Calculated properties

When Ca₈IrGa₂ [C2/m, no. 12] is calculated with r2SCAN meta-GGA, the average partial charge on calcium by Bader partitioning is 1.18 e, the average partial charge on iridium by Bader partitioning is -3.69 e and the average partial charge on gallium by Bader partitioning is -2.87 e.

We ran r2SCAN meta-GGA on CuAu₈Si₂ [Immm, no. 71] and found that its average partial charge on copper by Bader partitioning is 0.44 e, its average partial charge on gold by Bader partitioning is -0.32 e and its average partial charge on silicon by Bader partitioning is 1.06 e.

When Ba5Y [P4/mmm] is calculated with r2SCAN meta-GGA, the average partial charge on barium by Bader partitioning is 0.20 e and the average partial charge on yttrium by Bader partitioning is -0.98 e.

When C14H17IO3 [P-1] is calculated with r²SCAN+rVV10, the average partial charge on carbon by Bader partitioning is 0.19 e, the average partial charge on hydrogen by Bader partitioning is 0.05 e, the average partial charge on oxygen by Bader partitioning is -1.19 e and the average partial charge on iodine by Bader partitioning is 0.11 e.

When Fe₂Ge₃ [Pcca, no. 54] is calculated with r2SCAN meta-GGA, the average partial charge on iron by Bader partitioning is 0.09 e and the average partial charge on germanium by Bader partitioning is -0.06 e.

When C₁₀H₂₄ClGaN₂O₂ [P1̄, no. 2] is calculated with r²SCAN+rVV10, the average partial charge on nitrogen by Bader partitioning is -1.13 e, the average partial charge on hydrogen by Bader partitioning is 0.03 e, the average partial charge on gallium by Bader partitioning is 1.82 e, the average partial charge on carbon by Bader partitioning is 0.29 e, the average partial charge on oxygen by Bader partitioning is -1.21 e and the average partial charge on chlorine by Bader partitioning is -0.66 e.

When TiNb₂Rh₉ [P4/mmm, no. 123] is calculated with r2SCAN meta-GGA, the average partial charge on titanium by Bader partitioning is 1.56 e, the average partial charge on niobium by Bader partitioning is 1.50 e and the average partial charge on rhodium by Bader partitioning is -0.51 e.

We ran r2SCAN meta-GGA on Hf₃Zn₂Al [P4/mmm, no. 123] and found that its average partial charge on hafnium by Bader partitioning is 0.88 e, its average partial charge on zinc by Bader partitioning is -0.98 e and its average partial charge on aluminum by Bader partitioning is -0.67 e.

We ran r2SCAN meta-GGA on Hf₂NbFe₈Al [R3m, no. 160] and found that its average partial charge on hafnium by Bader partitioning is 1.39 e, its average partial charge on niobium by Bader partitioning is 0.82 e, its average partial charge on iron by Bader partitioning is -0.55 e and its average partial charge on aluminum by Bader partitioning is 0.78 e.

We ran r2SCAN meta-GGA on Pb2(CO3)(S2O3) [Pnma] and found that its average partial charge on lead by Bader partitioning is 1.51 e, its average partial charge on carbon by Bader partitioning is 2.35 e, its average partial charge on sulfur by Bader partitioning is 1.34 e and its average partial charge on oxygen by Bader partitioning is -1.34 e.

We ran r2SCAN meta-GGA on BaAlSi₄O₃N₅ [Cmc2₁, no. 36] and found that its average partial charge on barium by Bader partitioning is 1.63 e, its average partial charge on aluminum by Bader partitioning is 2.55 e, its average partial charge on silicon by Bader partitioning is 3.22 e, its average partial charge on oxygen by Bader partitioning is -1.70 e and its average partial charge on nitrogen by Bader partitioning is -2.40 e.

When C₁₃H₇CdNO₅ [P1̄, no. 2] is calculated with r²SCAN+rVV10, the average partial charge on nitrogen by Bader partitioning is -1.37 e, the average partial charge on hydrogen by Bader partitioning is 0.11 e, the average partial charge on cadmium by Bader partitioning is 1.41 e, the average partial charge on carbon by Bader partitioning is 0.42 e and the average partial charge on oxygen by Bader partitioning is -1.25 e.